DFT results

Formula	Symmetry	Method	Density [g/cm³]	Energy above competing phases [meV/atom]	Cohesive energy [eV/atom]	States at Fermi level [per eV per atom]
NiGeSe	Pca2<sub>1</sub>	r²SCAN	7.16	22	3.99	0.05